Computed values

When the reaction Ti-O + NH3 → Ti-NH2 + H-O of one molecule with one Ti-O bond in amorphous SrTiO3 (at one 1.83 Å bond picked as typical, with the attacked Ti bonded to 5 O, and the leaving O to 2 Ti and 2 Sr at angles of 90°, 94° and 129° to the bond) is calculated with r²SCAN on r²SCAN+rVV10 geometries (remark: the same calculation in r2SCAN+rVV10 missed its lab check on reaction energies; a learned potential made the glass; other bonds change too; the search is unsure in glasses with a metal; the attacked bond doesn't fully break), the reaction energy relative to the gas-phase molecule and the pristine glass (negative = exothermic) is 1.34 eV.
We ran r²SCAN+rVV10//rev-vdW-DF2 on HCOOH* → HCO* + OH* on C2H5-precovered Ru(0001) (4.9 C2H5/nm²) (1.02 nm² cell) (remark: not checked against measurements; the layer has a lower arrangement that the search missed; the search may have missed a lower arrangement of the layer) and found that its reaction energy at infinite separation of the adsorbed species is -0.41 eV.
We ran r²SCAN+rVV10//rev-vdW-DF2 on conversion of surface-bound cyclo[C(O)CCHCHCHCH] to cyclo[C(O)CCCHCHCH] by O adatoms, with OH* as co-product, on Ir(100) (remark: not checked against measurements) and found that its reaction energy at infinite separation of the adsorbed species is -0.09 eV.
We ran optB88-vdW//rev-vdW-DF2 on SiCl3I* → SiCl2I* + Cl* on Co/Si-terminated CoSi2(110) (remark: not checked against measurements) and found that its reaction energy at infinite separation of the adsorbed species is -1.17 eV.
We ran r²SCAN+rVV10//rev-vdW-DF2 on the reaction Si3H8* → SiH3SiH2* + SiH3* on Si/Ti-terminated Ti5Si3(0001) (remark: not checked against measurements; run without spin, with rev-vdW-DF2's change with spin added; the program warned about an electronic state) and found that its reaction energy at infinite separation of the adsorbed species is -2.23 eV.
When SiBr3* → SiBr2* + Br* on the Mo/Si-terminated (110) surface of tetragonal MoSi2 is calculated with rev-vdW-DF2 (remark: not checked against measurements), the reaction energy at infinite separation of the adsorbed species is -0.41 eV.
We ran RPBE//rev-vdW-DF2 on *CH3CHCH → *CH3CCH + *H on Ni2Al3(10-11) (Al-terminated) (remark: not checked against measurements) and found that its reaction energy at infinite separation of the adsorbed species is -0.29 eV.
When MoO(OH)Br2(a) + H(a) → MoOBr2(a) + H2O(a) on Mo5Si3(110) (Si-terminated) is calculated with optB88-vdW//rev-vdW-DF2 (remark: this method puts whole depositions too far uphill), the reaction energy at infinite separation of the adsorbed species is 0.92 eV.
We ran r²SCAN+rVV10//rev-vdW-DF2 on BHF2* → BF2* + H* on Rh(100) (remark: not checked against measurements) and found that its reaction energy at infinite separation of the adsorbed species is -1.42 eV.
When the reaction PH* → H* + P* on Cu(111) is calculated with rev-vdW-DF2 (remark: not checked against measurements), the reaction energy at infinite separation of the adsorbed species is -0.08 eV.
We ran r²SCAN+rVV10//rev-vdW-DF2 on the reaction TaHCp2* → TaCp2* + H* on N-terminated ε-TaN(10-11) (remark: this method puts whole depositions too far uphill; an adsorbate's ring lies on the surface, and has nearly left its metal) and found that its reaction energy at infinite separation of the adsorbed species is -0.52 eV.
When AlH(CH3)2* → AlH(CH3)* + CH3* on the (110) face of NiAl, Al/Ni-terminated, with 3.2 CH2CHCH2 nm⁻² preadsorbed (0.94 nm² cell) is calculated with optB88-vdW//rev-vdW-DF2 (remark: this method puts whole depositions too far uphill), the reaction energy at infinite separation of the adsorbed species is 0.21 eV.
When the reaction Si-N + HBr → Si-Br + H-N of one molecule with one Si-N bond in amorphous SiOCN network in which 11% of the atoms are hydrogen (simulation cell Si40O40N18C10H14) (lowest found in a search over such bonds) is calculated with rev-vdW-DF2 on r²SCAN+rVV10 geometries (remark: the same calculation in r2SCAN+rVV10 missed its lab check on reaction energies; the glass is a bond-switching model), the reaction energy relative to the gas-phase molecule and the pristine glass (negative = exothermic) is -0.79 eV.
We ran HSE06-D3(BJ)//r²SCAN+rVV10 on the ligand transfer F* + Al(CH3)3 → CH3* + AlF(CH3)2, which hands CH3 to the added Al atom (originally bonded to 5 F; already with 2 CH3 in place of as many F) on α-AlF3(01-12) with one added AlF3 unit (1.92 nm² cell) (remark: not checked against measurements; other bonds change too; the product has a lower form) and found that its energy change of reaction, separated reactants to products after desorption is 1.34 eV and its product desorption energy is 2.41 eV.
We ran r²SCAN+rVV10 on the ligand transfer F* + AlCl(CH3)2 → CH3* + AlFCl(CH3), which hands CH3 to a top In atom (originally bonded to 6 F; already with 1 CH3 in place of as many F) on (01-12) InF3 (1.17 nm² cell) (remark: not checked against measurements; other bonds change too) and found that its energy change of reaction, separated reactants to products after desorption is -0.05 eV, its energy of the adsorbed products relative to the separated reactants, before desorption is -2.27 eV and its product desorption energy is 2.22 eV.
When the reaction Sc(N(CH3)2)* → Sc* + N(CH3)2* on Sc/Si-terminated ScSi(010) (axes c < a < b) is calculated with rev-vdW-DF2 (remark: this method puts whole depositions too far uphill), the reaction energy at infinite separation of the adsorbed species is 0.86 eV.
When the reaction Hf(N(CH3)2)2Cp(NH)* + H* → Hf(N(CH3)2)Cp(NH)* + HN(CH3)2* on Hf/N-terminated HfN(100) is calculated with RPBE//rev-vdW-DF2 (remark: this method puts whole depositions too far uphill), the reaction energy at infinite separation of the adsorbed species is 0.00 eV.
We ran r²SCAN+rVV10//rev-vdW-DF2 on the reaction Al(N(CH3)2)(hfac)* → Al(hfac)* + N(CH3)2* on Al/Cu-terminated θ-CuAl2(101) (hfac: hexafluoroacetylacetonate) (remark: this method puts whole depositions too far uphill) and found that its reaction energy at infinite separation of the adsorbed species is 0.52 eV.
When the reaction Me* + H* → CH4 (ligand's removal by adsorbed hydrogen; following CH4 → Me* + H*) on adsorbate-free Pt(111) (1.07 nm² cell) is calculated with r²SCAN+rVV10 (remark: not checked against measurements; its electronic state is in doubt), the reaction energy with products at infinite separation is 0.44 eV, the ΔE_rxn (adsorbed products, before desorption) is 0.23 eV and the desorption energy of the gaseous product is 0.21 eV.
We ran RPBE//rev-vdW-DF2 on the reaction AlH* → Al* + H* on Al/Cu-terminated η2-CuAl(001) (axes b < c < a) (remark: this method puts whole depositions too far uphill) and found that its reaction energy at infinite separation of the adsorbed species is 0.15 eV.
We ran optB88-vdW//rev-vdW-DF2 on the reaction cyclo[C(CH3)(SiCl2)CHCHCHCH]* → cyclo[C(CH3)(SiCl)CHCHCHCH]* + Cl* on Si-terminated ZrSi2(021) (axes c < a < b) (remark: not checked against measurements) and found that its reaction energy at infinite separation of the adsorbed species is -0.52 eV.
We ran HSE06-D3(BJ)//r²SCAN+rVV10 on the ligand transfer F* + AlCl(CH3)2 → Cl* + AlF(CH3)2, which hands Cl to a top Zn atom (originally bonded to 5 F; already with 1 Cl in place of as many F) on (110) ZnF2 (1.65 nm² cell) (remark: not checked against measurements) and found that its overall reaction energy for the lowest-energy surface structure found, separated reactants to separated products is -0.53 eV.
When the reaction HfF4* + SiCl3* → HfF3* + SiCl3F* on Si-terminated HfSi(210) (axes b < c < a) is calculated with r²SCAN+rVV10//rev-vdW-DF2 (remark: this method puts whole depositions too far uphill), the reaction energy at infinite separation of the adsorbed species is 2.18 eV.
When the reaction Ti(N(CH3)2)2(Cp)* → Ti(N(CH3)2)2* + (Cp)* on Si/Ti-terminated C54-TiSi2(131) (axes a < b < c) is calculated with RPBE//rev-vdW-DF2 (remark: this method puts whole depositions too far uphill), the reaction energy at infinite separation of the adsorbed species is -0.89 eV.
We ran rev-vdW-DF2 on the bimolecular surface step RuCl3(ad) + Al(CH3CH(CH2)CH3)3Cl(ad) → Ru(CH3CH(CH2)CH3)Cl3(ad) + Al(CH3CH(CH2)CH3)2Cl(ad) on the Al/Ru-terminated (110) facet of RuAl (remark: this method puts whole depositions too far uphill) and found that its reaction energy at infinite separation of the adsorbed species is -1.80 eV.
When the reaction CH3* + H* → CH4(g) (recombinative desorption) at two bonded surface atoms (Ga-CH3 and Bi-H) on otherwise bare GaAs(110) (1.35 nm² cell) is calculated with ωB97M-V//r²SCAN+rVV10 (remark: not checked against measurements), the reaction energy with products at infinite separation is -0.72 eV, the ΔE_rxn (adsorbed products, before desorption) is -0.93 eV and the desorption energy of the gaseous product is 0.21 eV.
When the reaction OMe* → O* + CH3* (ligand's decomposition on a metal; following MeOH → OMe* + H) on adsorbate-free Co(0001) (0.84 nm² cell) is calculated with rev-vdW-DF2//r²SCAN+rVV10 (remark: not checked against measurements), the energy of the products relative to the reactants is -0.31 eV.
We ran r²SCAN+rVV10//rev-vdW-DF2 on the reaction SiH3Cl* → SiH2Cl* + H* on Ru/Si-terminated CsCl-type RuSi(110) precovered with 7.2 Cl per nm² (0.97 nm² cell) (remark: not checked against measurements; the layer rearranges into a higher form than its reference, and a lower one may exist) and found that its reaction energy at infinite separation of the adsorbed species is -0.10 eV.
We ran HSE06-D3(BJ)//r²SCAN+rVV10 with a CCSD(T) cluster correction on the etch step (*O)2SiF2 + HCl(g) → (*O)SiClF2 + *OH (HCl breaking the Si-O back bond; once the site has reacted with 1 HF) on α-cristobalite SiO2 (101) slab, NH2 coverage 4.9 nm⁻² (1.63 nm² cell) (remark: not checked against measurements; the surface is metastable, as it has a lower form) and found that its ΔE (separated reactants → product) is 0.67 eV.
When the etch step (*Ge)(*Si)(*SiF)GeF + F2(g) → (*Si)(*SiF)GeF2 + *GeF (F2 breaking the Ge-Ge back bond) on (100)-oriented Si0.5Ge0.5 with a 2×1 surface whose dimer atoms each carry one F (at the Ge that starts bonded to F at 1.75, Si at 2.40, Si at 2.47 and Ge at 2.43 Å, whose 2.43 Å bond breaks, 1.22 nm² cell) is calculated with rev-vdW-DF2//r²SCAN+rVV10 (remark: not checked against measurements; one random arrangement of the alloy), the ΔE (separated reactants → product) is -5.37 eV.
When the etch step *Zn + *OH + HBr(g) → *Zn-Br + H2O(g) (HBr turning OH into H2O; once the site has reacted with 1 HBr) on adsorbate-free wurtzite-type ZnO(10-10) (1.34 nm² cell) is calculated with HSE06-D3(BJ)//r²SCAN+rVV10 (remark: not checked against measurements), the ΣE(isolated products) − ΣE(isolated reactants) is -0.56 eV.
We ran RPBE//rev-vdW-DF2 on CH3CH(CH3)NCH2* → CH3CH(CH3)NCH* + H* on the Ni/Si-terminated NiSi(010) surface (lattice parameters b < a < c) (remark: not checked against measurements) and found that its reaction energy at infinite separation of the adsorbed species is 0.17 eV.